[r2SCAN] Ca2Fe2As2N (space group C2/m): absolute value of the nuclear quadrupole coupling constant of nitrogen = 0.679 MHz, position of the highest-frequency peak in the nitrogen NQR spectrum = 0.526 MHz
[r2SCAN] Hf₂Sb₃Sc₃ (space group P6₃/mcm): absolute value of the nuclear quadrupole coupling constant of hafnium = 422 MHz, position of the highest-frequency peak in the hafnium NQR spectrum = 90.5 MHz, zz component of the Sb electric-field-gradient tensor in its principal axis system = 5.18 ×10²¹ V/m², asymmetry parameter η of the Sb EFG tensor = 0.10, absolute value of the nuclear quadrupole coupling constant of antimony = 68.0 MHz, position of the highest-frequency peak in the antimony NQR spectrum = 20.4 MHz
[r2SCAN] F₁₁NaZnZr₂ (space group C2/m): absolute value of the nuclear quadrupole coupling constant of zinc = 3.68 MHz, position of the highest-frequency peak in the zinc NQR spectrum = 1.08 MHz, zz component of the Zr electric-field-gradient tensor in its principal axis system = -5.76 ×10²¹ V/m², asymmetry parameter η of the Zr EFG tensor = 0.94, absolute value of the nuclear quadrupole coupling constant of zirconium = 24.5 MHz, position of the highest-frequency peak in the zirconium NQR spectrum = 6.55 MHz
[r2SCAN] EuGeSc (space group I4/mmm): absolute value of the nuclear quadrupole coupling constant of scandium = 17.3 MHz, position of the highest-frequency peak in the scandium NQR spectrum = 3.69 MHz, zz component of the Ge electric-field-gradient tensor in its principal axis system = -1.40 ×10²¹ V/m², asymmetry parameter η of the Ge EFG tensor = 0.00, absolute value of the nuclear quadrupole coupling constant of germanium = 6.64 MHz, position of the highest-frequency peak in the germanium NQR spectrum = 1.11 MHz
[r²SCAN+rVV10] K5CuAs2 (space group P63/mmc): absolute value of the nuclear quadrupole coupling constant of arsenic = 2.77 MHz, position of the highest-frequency peak in the arsenic NQR spectrum = 1.38 MHz
[r2SCAN] ScZr2Ru (space group Imm2): absolute value of the nuclear quadrupole coupling constant of ruthenium = 68.9 MHz, position of the highest-frequency peak in the ruthenium NQR spectrum = 19.4 MHz
[r2SCAN] Cu₂GaSSe₂ (space group Cc): absolute value of the nuclear quadrupole coupling constant of sulfur = 10.5 MHz, position of the highest-frequency peak in the sulfur NQR spectrum = 5.86 MHz
[r2SCAN] AlGaZn (space group C2/m): absolute value of the nuclear quadrupole coupling constant of gallium = 10.6 MHz, position of the highest-frequency peak in the gallium NQR spectrum = 5.37 MHz, zz component of the Al electric-field-gradient tensor in its principal axis system = 0.60 ×10²¹ V/m², asymmetry parameter η of the Al EFG tensor = 0.96, absolute value of the nuclear quadrupole coupling constant of aluminum = 2.13 MHz, position of the highest-frequency peak in the aluminum NQR spectrum = 0.567 MHz
[r2SCAN] Cs₂I₆O₁₈Ti (space group R-3): absolute value of the nuclear quadrupole coupling constant of titanium = 0.047 MHz, position of the highest-frequency peak in the titanium NQR spectrum = 0.010 MHz, zz component of the I electric-field-gradient tensor in its principal axis system = -56.0 ×10²¹ V/m², asymmetry parameter η of the I EFG tensor = 0.38, absolute value of the nuclear quadrupole coupling constant of iodine = 931 MHz, position of the highest-frequency peak in the iodine NQR spectrum = 272 MHz
[r2SCAN] CoNiZn2 (space group P4/mmm): absolute value of the nuclear quadrupole coupling constant of nickel = 8.05 MHz, position of the highest-frequency peak in the nickel NQR spectrum = 4.03 MHz, zz component of the Zn electric-field-gradient tensor in its principal axis system = -1.62 ×10²¹ V/m², asymmetry parameter η of the Zn EFG tensor = 0.00, absolute value of the nuclear quadrupole coupling constant of zinc = 4.78 MHz, position of the highest-frequency peak in the zinc NQR spectrum = 1.43 MHz
[r²SCAN+rVV10] Bi₂Ca₂Mg (space group Ibam): absolute value of the nuclear quadrupole coupling constant of magnesium = 2.57 MHz, position of the highest-frequency peak in the magnesium NQR spectrum = 0.713 MHz, zz component of the Bi electric-field-gradient tensor in its principal axis system = 19.5 ×10²¹ V/m², asymmetry parameter η of the Bi EFG tensor = 0.53, absolute value of the nuclear quadrupole coupling constant of bismuth = 199 MHz, position of the highest-frequency peak in the bismuth NQR spectrum = 32.3 MHz
[r2SCAN] NiPd₃Zn (space group C2/m): absolute value of the nuclear quadrupole coupling constant of zinc = 6.03 MHz, position of the highest-frequency peak in the zinc NQR spectrum = 1.74 MHz